Calculated properties

When C on O's site next to Si on Al's site in α-Al2O3 [R-3c] (charge 0, spin 1/2, about C1 symmetry, nucleus: O with 4 Al at 1.85 to 1.97 Å, 2.74 Å from the atom with the most spin) is calculated with HSE06 hybrid DFT, the ¹⁷O principal hyperfine coupling constant (smallest in magnitude) is -19.2 MHz, the intermediate-magnitude principal value of the ¹⁷O hyperfine tensor is -19.2 MHz, the ¹⁷O principal hyperfine coupling constant (largest in magnitude) is -34.8 MHz and the core spin-polarisation contribution to A_iso(¹⁷O) is 3.75 MHz.

When vacancy-assisted Si migration in molybdenum monophosphide (MoP) [P-6m2, no. 187] (on P's site, paired with a vacancy of P) is calculated with r2SCAN meta-GGA (remark: not checked against measurements; activation energies built on it missed their lab check), the migration barrier within the (001) plane is 1.96 eV, the upper bound on the migration barrier for three-dimensional diffusion is 4.25 eV and the energy of the highest solute–vacancy exchange transition state above the lowest-energy solute–vacancy pair is 1.56 eV.